DFT results

Bi2MoO6(100) (Pca2_1)/silicon nitride (10-10) (P31c); r2SCAN+rVV10 with HSE06 band edges; valence band discontinuity ΔE_v (positive if higher in Bi2MoO6): -1.06 eV; conduction band discontinuity ΔE_c (positive if higher in Bi2MoO6): -4.16 eV
P63/mmc SrIn2P2(0001) on P-3m1 Ge2Sb2Te5(0001), fit 2; r2SCAN+rVV10; work per unit area to separate the interface into two free surfaces: 0.699 J m-2; shortest nearest-neighbor distance across the interface: 2.93 Å
aluminum(100) (Fm-3m)/boron(11-20) (R-3m) interface; r2SCAN+rVV10 (remark: this method failed a lab check: work of separation); work per unit area to separate the interface into two free surfaces: 2.66 J m-2
NaScO2(0001) (R-3m)/zinc oxide (10-10) (P6_3mc); r2SCAN+rVV10 with HSE06 band edges; valence band discontinuity ΔE_v (positive if higher in NaScO2): -0.0747 eV; conduction band discontinuity ΔE_c (positive if higher in NaScO2): 3.19 eV